First-principles data

MnNiS4, P replacing S (next to 1 Mn and 2 Ni) in a sheet, on 1 of 24 sublattice sites
functional: HISS
remark: doubtful
calculated widest band gap in the vicinity of the Fermi level: 0.681 eV
calculated occupied-unoccupied gap: 0.681 eV

orthorhombic Cs2SeS2 [Cmc2_1, no. 36], O replacing S, on 1 of 12 sublattice sites
functional: r2SCAN+D3(BJ)
calculated widest band gap in the vicinity of the Fermi level: 1.253 eV
calculated occupied-unoccupied gap: 1.253 eV